Calculated properties

compound & case & method & remark & reaction energy for uptake of the ligand [eV] \\
\hline
amorphous HfOF$_{2}$ model & reaction Hf(NMe2)2* + F* + Ga(NMe2)3(g) → Hf(NMe2)3* + GaF(NMe2)2(g) at a top Hf atom (originally bonded to 6 F), 1.39 nm² supercell & RPBE//r2SCAN+rVV10 & not checked against measurements; one site of one small amorphous model & 1.44 \\
(111) BaF$_{2}$ & reaction BaI* + F* + HI(g) → BaI2* + HF(g) at a top Ba atom (originally bonded to 7 F), 1.48 nm² supercell & rev-vdW-DF2//r2SCAN+rVV10 & not checked against measurements; a state may be metastable & -0.06 \\
CdF2(111) & reaction CdCl* + F* + HCl(g) → CdCl2* + HF(g) at a top Cd atom (originally bonded to 7 F), 1.50 nm² cell & HSE06-D3(BJ)//r2SCAN+rVV10 & not checked against measurements & -0.86 \\
bare rutile SnO2(110) & reaction Sn(acnac)2* + Hacnac(g) → Sn(acnac)3* + H* (on O) (acnac = 4-iminopent-2-en-2-olate) at a top Sn atom (originally bonded to 5 O), 1.29 nm² cell & RPBE//r2SCAN+rVV10 & not checked against measurements; a state may be metastable; crowded by its periodic images; sensitive to the slab's thickness & 0.07 \\
GaF$_{3}$(01$\bar{1}$2) with an extra GaF$_{3}$ formula unit & reaction GaBr2* + F* + SiBr4(g) → GaBr3* + SiFBr3(g) at the added Ga atom (originally bonded to 6 F), 2.01 nm² supercell & HSE06-D3(BJ)//r2SCAN+rVV10 & not checked against measurements; a state may be metastable & -0.74 \\
GaN(0001) with 0.75 ML Cl (relative to top-layer Ga) & reaction Ga* + Cl* + H(Me2amd)(g) → Ga(Me2amd)* + HCl(g) (Me2amd = N,N'-dimethylacetamidinate) at a top Ga atom (originally bonded to 3 N and 2 Cl), 1.05 nm² supercell & RPBE//r2SCAN+rVV10 & not checked against measurements; the polar slab has an unscreened field & 1.87 \\
β-PbF$_{2}$(111) slab & reaction Pb(OCH3)* + F* + CH3OH(g) → Pb(OCH3)2* + HF(g) at a top Pb atom (originally bonded to 7 F), 1.35 nm² supercell & ωB97M-V//r2SCAN+rVV10 & not checked against measurements; may include a rearrangement of the surface & 0.66 \\
CoCl$_{2}$(10$\bar{1}$4) with an extra CoCl$_{2}$ formula unit & reaction Co(PEt3)* + PEt3(g) → Co(PEt3)2* at the added Co atom (originally bonded to 4 Cl), 1.49 nm² supercell & HSE06-D3(BJ)//r2SCAN+rVV10 & not checked against measurements; another spin state is close in energy & -1.34 \\
amorphous ZrF$_{4}$ model & reaction ZrI* + F* + HI(g) → ZrI2* + HF(g) at a top Zr atom (originally bonded to 6 F), 1.39 nm² supercell & rev-vdW-DF2//r2SCAN+rVV10 & not checked against measurements; one site of one small amorphous model & 0.79 \\
bare CoO(100) & reaction Co* + CH3COOH(g) → Co(CH3COO)* + H* (on O) at a top Co atom (originally bonded to 5 O), 1.42 nm² cell & RPBE//r2SCAN+rVV10 & not checked against measurements & -0.48 \\
(110) ZnF$_{2}$ & reaction Zn(tfac)* + F* + Htfac(g) → Zn(tfac)2* + HF(g) (tfac = trifluoroacetylacetonate) at a top Zn atom (originally bonded to 5 F), 1.65 nm² supercell & rev-vdW-DF2//r2SCAN+rVV10 & not checked against measurements; a state may be metastable & 0.49 \\
fluorinated m-HfO$_{2}$($\bar{1}$11) with 18.3 F/nm² & reaction Hf* + NMe3(g) → Hf(NMe3)* at a top Hf atom (originally bonded to 6 F; already out on the surface, 6.3 Å from its lattice site), reconstructed surface, 1.31 nm² cell & RPBE//r2SCAN+rVV10 & not checked against measurements; the surface has many rebuilt forms, and lower ones may exist; the surface is metastable, as it has a lower form & -0.32 \\
a-SiO$_{2}$ carrying 1.4 free OH nm⁻² & reaction Si* + CF3COOH(g) → Si(CF3COO)* + H* (on O) at a top Si atom (originally bonded to 4 O), 1.45 nm² supercell & rev-vdW-DF2//r2SCAN+rVV10 & not checked against measurements; a state may be metastable; one patch of a glass that a learned potential made; the site is in a strained three-membered ring; the surface is metastable, as it has a lower form & -1.55 \\
sixfold-coordinated site on ScF$_{3}$(100) & reaction Sc* + CO(g) → Sc(CO)* at a top Sc atom (originally bonded to 6 F), 1.62 nm² supercell & HSE06-D3(BJ)//r2SCAN+rVV10 & not checked against measurements; a state may be metastable & -0.21 \\
(01$\bar{1}$2) InF$_{3}$ & reaction In(acnac)* + F* + Hacnac(g) → In(acnac)2* + HF(g) (acnac = 4-iminopent-2-en-2-olate) at a top In atom (originally bonded to 6 F), 1.17 nm² supercell & HSE06-D3(BJ)//r2SCAN+rVV10 & not checked against measurements; a state may be metastable; crowded by its periodic images & -0.16 \\
α-PdCl2(110) & reaction Pd* + Cl* + C2H6(g) → Pd(C2H5)* + HCl(g) at a top Pd atom (originally bonded to 4 Cl), 1.55 nm² cell & HSE06-D3(BJ)//r2SCAN+rVV10 & not checked against measurements & 1.69 \\
six-coordinate site of α-AlF$_{3}$(01$\bar{1}$2) & reaction AlBr2* + F* + SiBr4(g) → AlBr3* + SiFBr3(g) at a top Al atom (originally bonded to 6 F), 1.92 nm² supercell & HSE06-D3(BJ)//r2SCAN+rVV10 & not checked against measurements; a state may be metastable & 1.13 \\
fluorinated α-Al2O3(0001), with 10.2 F per nm² & reaction Al(NMe2)* + F* + HNMe2(g) → Al(NMe2)2* + HF(g) at a top Al atom (originally bonded to 3 F and 3 O), in a rebuilt form of the surface, 1.37 nm² cell & rev-vdW-DF2//r2SCAN+rVV10 & not checked against measurements; the surface has many rebuilt forms, and lower ones may exist & 0.25 \\
bare CaO(100) & reaction Ca(HCOO)* + HCOOH(g) → Ca(HCOO)2* + H* (on O) at a top Ca atom (originally bonded to 5 O), 1.37 nm² cell & RPBE//r2SCAN+rVV10 & not checked against measurements; a state may be metastable & -1.09 \\
(10$\bar{1}$4) NiCl$_{2}$ & reaction Ni* + Cl* + Hacnac(g) → Ni(acnac)* + HCl(g) (acnac = 4-iminopent-2-en-2-olate) at a top Ni atom (originally bonded to 5 Cl), 1.44 nm² supercell & ωB97M-V//r2SCAN+rVV10 & not checked against measurements & 0.02 \\
(001) CuCl$_{2}$ & reaction Cu* + Cl* + CH3COOH(g) → Cu(CH3COO)* + HCl(g) at a top Cu atom (originally bonded to 4 Cl), 1.67 nm² supercell & RPBE//r2SCAN+rVV10 & not checked against measurements; a lower magnetic state may exist; its electronic state is in doubt & 1.09 \\
clean In$_{2}$O$_{3}$(111) surface of the bixbyite phase & reaction In(Me2amd)* + H(Me2amd)(g) → In(Me2amd)2* + H* (on O) (Me2amd = N,N'-dimethylacetamidinate) at a top In atom (originally bonded to 5 O), 1.78 nm² supercell & HSE06-D3(BJ)//r2SCAN+rVV10 & not checked against measurements; a state may be metastable & -0.13 \\
($\bar{1}$11) HfF$_{4}$ & reaction Hf(C2H5)* + F* + Zn(C2H5)2(g) → Hf(C2H5)2* + ZnF(C2H5)(g) at a top Hf atom (originally bonded to 6 F), 1.78 nm² supercell & r2SCAN+rVV10 & not checked against measurements & 1.14 \\
bare bixbyite Sc2O3(111) & reaction Sc* + H(Me2amd)(g) → Sc(Me2amd)* + H* (on O) (Me2amd = N,N'-dimethylacetamidinate) at a top Sc atom (originally bonded to 5 O), 1.67 nm² cell & rev-vdW-DF2//r2SCAN+rVV10 & not checked against measurements; a state may be metastable & -1.48 \\